{"formula": "gaseous Sr(OH)", "case": "name: hydroxostrontium", "xc": "binary-encounter-Bethe (BEB) theory on G0W0 levels//ωB97X-D3(BJ)", "remark": "not checked against measurements", "σ_ion (total, electron impact, 50 eV) [Å²]": 7.64, "σ_ion (total, electron impact, 70 eV) [Å²]": 7.26, "σ_ion (total, electron impact, 100 eV) [Å²]": 6.56, "σ_ion (total, electron impact, 200 eV) [Å²]": 4.81, "σ_ion (total, electron impact, 500 eV) [Å²]": 2.70, "σ_ion (total, electron impact, 1000 eV) [Å²]": 1.61}
{"formula": "H penetration into Cu(100)", "case": "weakest-bound adatom at 15.4 H/nm² coverage (9 per cell), other adatoms staying on the surface, most stable site within 2.15 Å of the surface → most stable site at 2.15–4.3 Å depth, tunneling neglected", "xc": "rev-vdW-DF2 + harmonic transition-state theory", "remark": "not checked against measurements; a host atom moved far off its site; metastable, as a structure with another adatom moved lies lower; the saddle leads to a state with another adatom moved", "base-10 logarithm of the rate constant in s⁻¹ at 200 °C": 5.7, "base-10 logarithm of the rate constant in s⁻¹ at 300 °C": 6.9, "base-10 logarithm of the rate constant in s⁻¹ at 400 °C": 7.8}
{"formula": "hydroxylated monoclinic HfO2(001) surface (7.6 bridging OH/nm²)", "case": "surface O atom (bonded to 2 Hf, and to Zn of the adsorbate; 0.7 Å below the adsorbate-free surface's top heavy atom; one of 2 alike) beside the adsorbed product of the step O-H* + ZnEt2 → O-ZnEt* + C2H6, adsorption density 0.95 nm⁻²", "xc": "r2SCAN+rVV10", "remark": "the product may have lower forms", "minimum bond distance r_min(O–Hf) [Å]": 2.04, "longest O–Hf bond length [Å]": 2.07, "oxygen–zinc bond distance to the adsorbate [Å]": 2.01}
{"formula": "gas-phase ligand exchange Ti(CH3CH(CH3)O)4 + SiH2Cl2 → Ti(CH3CH(CH3)O)3Cl + SiH2ClOCH(CH3)2", "xc": "PW6B95-D3(BJ)//ωB97X-D3(BJ)", "remark": "not checked against measurements", "enthalpy change from reactants to products at 298 K [kJ mol⁻¹]": -42.5}
{"formula": "SiHCl3 adsorption on hydroxylated hexagonal La2O3(0001), OH coverage 10.0 nm⁻²", "case": "adsorbed without dissociation, 0.83/nm²", "xc": "ωB97M-V//r2SCAN+rVV10", "remark": "not checked against measurements; one of several forms of this termination; the surface is metastable, as it has a lower form; at best metastable, as a reacted form is lower in r2SCAN+rVV10", "adsorption energy, defined as E(adsorbate/surface) − E(surface) − E(free adsorbate) [eV]": -2.19}
{"formula": "the gas-phase protolysis Al(CH3CH(CH3)O)(CH3)2 + HI → Al(CH3CH(CH3)O)(CH3)I + CH4", "xc": "r2SCAN-D4//ωB97X-D3(BJ)", "remark": "the same calculation in ωB97M-V missed its lab check on activation energies", "298 K activation enthalpy for the singlet channel measured from the separated-reactant asymptote [kJ mol⁻¹]": -6.7}
{"formula": "one Nb atom on free-standing monolayer 1H-MoTe2 with O in place of one Te of the upper face", "xc": "RPBE on r2SCAN+rVV10 geometries", "remark": "not checked against measurements; the top is a crossing of two electronic states; a trap on the path costs more to leave; from below, a trap on the path costs more to leave; assumes that the spin changes freely", "ΔE‡ for downward passage through the sheet, relative to the landing site on the upper face [eV]": 1.78, "through-sheet diffusion barrier from below, starting at the landing site [eV]": 0.58}
{"formula": "the aqueous oxidation of the Si-Ge bond of SiH3-GeH3 (a cluster model of SiGe) by H2SO5", "case": "3 further explicit waters, etchant at 1 mol/L, its parts already together, one-step oxidation", "xc": "ωB97M-V/C-PCM//B3LYP-D4", "remark": "this method missed its lab check; the change with temperature is unreliable; ωB97M-V's barriers for Ge and SiGe are far above those from measured etch rates", "log10 of the pseudo-first-order Eyring rate constant per bond in s⁻¹ at 80 °C and 1 mol/L preassociated etchant": -11.2, "log10 of the pseudo-first-order Eyring rate constant per bond in s⁻¹ at 130 °C and 1 mol/L preassociated etchant": -9.3}
{"formula": "one F atom replacing one O atom in a-InGaZnO4 at a reduced density of 5.24 g/cm³", "case": "O site originally coordinated by Ga (1.87 Å) and two In (2.11, 2.15 Å), EF at the CBM, referenced to ½F2 and ½O2", "xc": "HSE06", "remark": "a learned potential made the glass; not checked against measurements; one site in one model; it settled at another place or with other bonds", "formation energy in charge state +1 [eV]": -0.59}
{"formula": "bare GaAs(110) surface", "case": "P atom (bonded to 3 H, and to Ga of the surface) of intact adsorbed PH3, adsorption density 0.74 nm⁻²", "xc": "PBEsol ΔSCF on r2SCAN+rVV10 geometries", "remark": "not checked against measurements", "P 2p3/2 chemical shift referenced to the phosphorus atom bonded to 3 H in the free PH3 molecule [eV]": -0.78}
{"formula": "hafnium zirconate", "sg": "Pc, monoclinic", "case": "Ga substituting for Hf next to C substituting for O, polar orthorhombic phase, Hf and Zr in alternate (001) planes, charge +1, on the O site with 2 Hf at 2.12 to 2.24 Å and 2 Zr at 2.15 to 2.26 Å, atom: Ga with 4 O at 1.86 to 2.05 Å and 1 C at 1.93 Å, part of the defect", "xc": "HSE06 ΔSCF on r2SCAN geometries", "remark": "such values missed their lab check, which had only other elements", "Ga 2p BE shift referenced to the gallium-on-hafnium defect with charge -1 [eV]": -0.46}
{"formula": "gaseous TiCpF2", "case": "name: (cyclopentadienyl)difluorotitanium", "xc": "G0W0@ωB97X-D3(BJ)//ωB97X-D3(BJ)", "remark": "not checked against measurements", "binding energy of occupied level 13, counted from the highest, with levels of like energy grouped [eV]": 18.2, "binding energy of occupied level 14, counted from the highest, with levels of like energy grouped [eV]": 18.7, "binding energy of occupied level 15, counted from the highest, with levels of like energy grouped [eV]": 23.2, "binding energy of occupied level 16, counted from the highest, with levels of like energy grouped [eV]": 27.7, "binding energy of occupied level 17, counted from the highest, with levels of like energy grouped [eV]": 34.7}
{"formula": "wurtzite-type ZnO with sodium substituted on 25% and aluminum on 25% of the cation sites", "case": "single-domain, fully relaxed Zn24Na12Al12O48 supercell, one special quasi-random structure", "xc": "HSE06", "remark": "the same calculation in r2SCAN+rVV10 missed its lab check", "piezoelectric coefficient d33 [pm/V]": 13.9, "piezoelectric coefficient d31 [pm/V]": -5.0, "piezoelectric coefficient d15 [pm/V]": -5.6, "substrate-clamped piezoelectric response d33,f along c [pm/V]": 9.51}
{"formula": "cubic Y2O3", "sg": "Ia-3", "case": "interstitial Cl, in the lowest form on its migration path", "xc": "r2SCAN", "remark": "a rival form or path lies close; not checked against measurements", "relaxation volume ΔV_rel of the +1 charge state, Fermi energy at the valence band edge [Å3]": 19.4, "relaxation volume at charge +1, Fermi level at the bottom of the conduction band [Å3]": 23.7}
{"formula": "vitreous Zn2SiO4", "case": "reaction Zn-O + CH3OH → Zn-OCH3 + H-O of one molecule with one Zn-O bond, for cleavage of one typical Zn–O bond of length 2.11 Å, Zn center bound to 4 O, departing O bound to 1 Si and 3 Zn, angles at O of 83°, 85° and 125° to the bond", "xc": "r2SCAN+rVV10", "remark": "a learned potential made the glass; other bonds change too; a higher saddle may lie on the way", "ΔZPE‡ relative to the separated gas molecule and glass host [eV]": 0.01}
{"formula": "o-phase Hf0.5Zr0.5O2(100) on an amorphous SiO2 layer", "case": "O vacancy with 2 Al in place of Zr and Hf beside it (charge 0; 1.2 Å into the orthorhombic Hf0.5Zr0.5O2 from the interface; nearest its centre are O at 1.9 Å, O at 1.9 Å and Al at 2.0 Å) in a stack", "xc": "PBEsol on HSE06 geometries", "remark": "atoms' shifts narrowly missed their lab check; one small model of the interface; the alloy is an ordered stand-in", "initial-state O 1s core-level shift (CLS) in binding energy due to the defect for a single atom at 1.9 Å from its centre (lower in value of 2 inequivalent sites there) [eV]": -0.08, "defect-induced O 1s core-level binding energy shift (initial-state approximation, single atom at 1.9 Å from the defect centre, higher-valued of 2 groups there) [eV]": 0.27, "initial-state O 1s core-level shift (CLS) in binding energy due to the defect for a single atom at 2.4 Å from its centre (lower in value of 2 inequivalent sites there) [eV]": -0.23, "defect-induced O 1s core-level binding energy shift (initial-state approximation, single atom at 2.4 Å from the defect centre, higher-valued of 2 groups there) [eV]": -0.04, "defect-induced initial-state O 1s CLS of a single atom at 2.8 Å from the centre of the defect [eV]": 0.00, "defect-induced initial-state O 1s CLS of a single atom at 3.0 Å from the centre of the defect [eV]": -0.10}